Ni₉La₂Si [No. 65] by r²SCAN → elastic constant (C11) 211 GPa, elastic constant (C12) 105 GPa, elastic constant (C13) 103 GPa, elastic constant (C22) 233 GPa, elastic constant (C23) 105 GPa, elastic constant (C33) 275 GPa
ordered Ba₀.₇₅Ca₀.₂₅Ag [No. 123] by r²SCAN → bulk modulus 28 GPa
Al₄Ir₂NiY [No. 166], 193Ir Mössbauer spectroscopy by r²SCAN → isomer shift against Ir metal (Ir) 0.74 mm/s
IrK₂Cs₂O₄ [No. 12] by r2SCAN shifted to the HSE06 gap → theoretical onset above band gap 0.04 eV, onset of direct absorption at 10 per μm 3.94 eV, direct absorption at 589 nm 0.00 per μm, efficiency of an ideal solar cell 0.5 μm thick by direct absorption 6.8 %
Ga₃AuSr [No. 107] by r²SCAN → interband ε2 (3 eV) 13, interband ε2 (5 eV) 5.2
In₂Pt₉Sb [No. 123] by r²SCAN → energy of formation -0.37 eV per atom
Rh₇Sb [No. 225] by r²SCAN → elastic constant (C11) 371 GPa, elastic constant (C12) 193 GPa, elastic constant (C44) 157 GPa
Sm3Si2O6Cl5 [C2/m] by r²SCAN → mean Bader charge (Sm) 2.24 e, mean Bader charge (Si) 3.34 e, mean Bader charge (O) -1.61 e, mean Bader charge (Cl) -0.75 e
SnAlLa₂ [No. 11] by r²SCAN → elastic constant (C44) 54.4 GPa, elastic constant (C55) 28.9 GPa, elastic constant (C66) 29.5 GPa, elastic constant (C15) -5.7 GPa, elastic constant (C25) 4.0 GPa, elastic constant (C35) -1.6 GPa
BaCaSe2 [R3m] by r2SCAN+rVV10 → hole mass (in the ab plane) 1.1 m_e, hole mass (along c) 0.24 m_e
YGdCs₂S₄ [No. 164] by r2SCAN+rVV10 → electrons per atom (filled shells, S 3p) 4.9, band centre from the valence band top (filled shells, S 3p) -1.29 eV
InVTiC [No. 164] by r²SCAN → nearest neighbours (V–C) 2.04 Å, nearest neighbours (Ti–C) 2.11 Å, nearest neighbours (V–In) 2.93 Å
UScCsS₅ [No. 63] by r2SCAN+rVV10 → net moment 0.00 μB per atom
Ga₃Au₄AgCa₂ [No. 115] by r²SCAN → field gradient Vzz (Ca) 0.90 ×10²¹ V/m², field gradient's asymmetry (Ca) 0.25, quadrupole coupling size (Ca) 0.891 MHz, highest NQR line (Ca) 0.190 MHz, field gradient Vzz (Ag) 0.79 ×10²¹ V/m², field gradient's asymmetry (Ag) 0.00
TiGaF₆ [No. 2] by r2SCAN+U shifted to the HSE06 gap → refractive index at long wavelengths 1.49, electronic permittivity 2.23, refractive index at 589 nm 1.50, birefringence at long wavelengths 0.015, birefringence at 589 nm 0.015, Abbe number 63
Al2VF9 [P-3m1] by r2SCAN+U → shear modulus 67.8 GPa, Young's modulus 173 GPa, Poisson ratio 0.28, density 3.04 g/cm³, hydrostatic bulk modulus 128 GPa, universal anisotropy index 1.8
CoCs₃Cl₇ [No. 14] by HSE06 → theoretical band gap 1.21 eV
BiY₃Li₄S₈ [No. 166] by r²SCAN → field gradient Vzz (Y) -0.88 ×10²¹ V/m², field gradient's asymmetry (Y) 0.79, field gradient Vzz (Bi) -1.42 ×10²¹ V/m², field gradient's asymmetry (Bi) 0.00, quadrupole coupling size (Bi) 14.5 MHz, highest NQR line (Bi) 2.41 MHz
Bi₃AsSe₂ [No. 15] by r2SCAN+rVV10 → nearest neighbours (Bi–As) 2.93 Å, nearest neighbours (Bi–Se) 3.01 Å
ZnMo₃Ti₄ [No. 47] by r²SCAN → field gradient Vzz (Zn) 3.09 ×10²¹ V/m², field gradient's asymmetry (Zn) 0.41, quadrupole coupling size (Zn) 9.11 MHz, highest NQR line (Zn) 2.65 MHz
Y3ScSn2 [Ibam] by r²SCAN → mean Bader charge (Y) 1.20 e, mean Bader charge (Sc) 1.06 e, mean Bader charge (Sn) -2.32 e
Au₄YSi₂ [No. 65] by r²SCAN → mean Bader charge (Y) 1.84 e, mean Bader charge (Au) -0.69 e, mean Bader charge (Si) 0.46 e
IrRe [No. 187] by r²SCAN → mean Bader basin volume (Re) 13.7 Å³, mean Bader basin volume (Ir) 15.0 Å³
Na3Ag(NO3)4 [R32] by r²SCAN → energy of formation -0.82 eV per atom
Al₅Ag₅Ca₂ [No. 47] by r²SCAN → width of hyperbolic range 0.00 eV, mean interband ε2 from 800 to 2500 nm 31
PdSi [P4/nmm] by r²SCAN → resistivity times mean free path along worst axis 17.4 ×10⁻¹⁶ Ω m²
C16H14Cl2Cu2N2O2 [P21/c] by r2SCAN+rVV10 → shear modulus 7.9 GPa, Young's modulus 20.8 GPa, Poisson ratio 0.31, density 1.95 g/cm³, hydrostatic bulk modulus 17.6 GPa, universal anisotropy index 1.7
AlHf₄Ge [No. 97] by r²SCAN → resistivity times mean free path along worst axis 24.5 ×10⁻¹⁶ Ω m²
C₁₃H₈AgF₃N₄O₃S₂ [No. 2] by r2SCAN+rVV10 shifted to the HSE06 gap → onset of direct absorption at 1 per μm 2.86 eV, theoretical onset above band gap 0.02 eV, onset of direct absorption at 10 per μm 3.88 eV, direct absorption at 589 nm 0.00 per μm, efficiency of an ideal solar cell 0.5 μm thick by direct absorption 3.6 %
LaScPt2Ga [I-4m2] by r²SCAN → states at the Fermi level 0.82 per eV per atom
Sn₂InAuBa [No. 107] by r²SCAN → reflectance (450 nm) 53 %, reflectance (550 nm) 55 %, reflectance (633 nm) 56 %, reflectance (650 nm) 56 %
Cu15Zn4Ge [P4/mmm] by r²SCAN → unscreened plasma energy of free electrons 7.60 eV, least unscreened plasma energy over polarisations 7.17 eV, lowest plasmon 12.56 eV, plasmonic quality −ε1/ε2 at 633 nm 2.3, sunlight absorbed by an opaque piece 19 %, daylight through a 10 nm film 43 %